DFT results

crystal  symmetry  system  theory  remark  result
diffusion of the pair of substitutional Si and a vacancy on Al sites along the Σ3 (111)[1-10] symmetric tilt grain boundary in CsCl-type RhAl  -  -  RPBE  not checked against measurements  ΔE_seg (reference: same defect in bulk RhAl, negative = segregation favored) -1.13 eV
a single Mn adatom on V(110)  -  -  PBEsol  the same calculation in r2SCAN+rVV10 missed its lab check on barriers; functionals disagree on its spin  hopping diffusion barrier E_hop along the lowest-barrier direction 0.201 eV
MgO  -  (Sc_{Mg} + Sc_{Mg}) complex, charge +1, spin 1/2, about D2h symmetry, nucleus: O with 4 Mg at 2.06 to 2.16 Å and 2 Sc at 2.15 to 2.16 Å, 2.15 Å from the atom with the most spin, mean of 2 alike  HSE06  the sign means little, as η is near 1  ¹⁷O quadrupole coupling constant -0.98 MHz; asymmetry parameter of the electric-field-gradient (EFG) tensor 0.98
TiAl  P4/mmm, #123  isolated [100] wire in vacuum, 0.56 nm in diameter,, indices of the four-atom cell, 6 atoms per repeat, Al₃Ti₃  RPBE on rescaled r2SCAN geometries  functionals differ widely on its moments  max. site magnetic moment 0.87 μB; algebraically smallest magnetic moment on any atom (largest moment defined as positive) -0.04 μB; signed sum of atomic magnetic moments in the 6-atom cell 1.94 μB
SiF₂I(ads) → SiF₂(ads) + I(ads) on CoSi₂(110) with mixed Co/Si termination  -  -  harmonic transition-state theory on RPBE//rev-vdW-DF2  -  log10(k_f/s⁻¹) at 200 °C 11.0; log10(k_f/s⁻¹) at 300 °C 11.4; log10(k_f/s⁻¹) at 400 °C 11.6; log10 of the reverse rate constant in s⁻¹ at 300 °C, per site at unit coverages 12.3
a-C:H network whose H atomic fraction is 36% (represented by C₉₆H₅₄)  -  reaction C=C + HBr → C(Br)-CH of one molecule with one C=C bond, lowest value found among bonds of this type  PBE0-D3(BJ) on r2SCAN+rVV10 geometries  the same calculation in r2SCAN+rVV10 missed its lab check on reaction energies; the glass is a bond-switching model  ΔE_rxn (vs. free molecule + empty glass, negative = favourable) -1.89 eV
CuInP2S6-type monolayer of CuBiP2Se6 at the transition state of uniform reversal with its dipole like the polar form's  -  dipole aligned upward, vertical external field D/ε0, field positive when up, atoms frozen  r2SCAN+rVV10  not checked against measurements  energy relative to its polar form at 2 V/nm 81.14 meV per 10-atom cell
α-cristobalite SiO2(101) with 4.9 single silanols per nm²  -  band of the O-H stretch of hydrogen-bonded OH bonded to Si (the 3rd highest in wavenumber of 3 such; one mode per cell) at the reacting site after the step O-H* + Si(nPr)(OMe)3 → O-Si(OMe)3* + C3H8, 1.6 nm² cell  PBEsol  the product may have lower forms  mean internuclear distance r of the bonds taking part in the stretch 1.003 Å